Computed values

DFT-LDA predicts that monoclinic ZrO2, space group P21/c, doped with gadolinium (6.25% of cation sites) and containing 1.56% compensating oxygen vacancies (lattice-matched to the polar phase's (111) plane under +3% biaxial strain, own minimum-energy orientation, cation disorder from a single Zr30Gd2O63 SQS) (remark: not checked against measurements) has an average low-frequency dielectric constant at constant strain of 20.7, a static ε^S_33 in the film frame, long axis at ~55° and twofold axis at ~55° to the film normal, normal within the obtuse monoclinic angle of 20.6, a tr(ε_∞)/3 of 5.34, an ε_min^S (static, smallest principal value) of 17.4, an ε_2^S (static, ε_1^S ≤ ε_2^S ≤ ε_3^S, principal values) of 21.8 and an ε_max^S (static, largest principal value) of 22.9.